Simulation summary

hafnium silicide (HfSi) in Cmcm
functional: DFT (LDA)
mean density of states in a window of roughly ±0.2 eV centred on EF: 0.257 states/eV per atom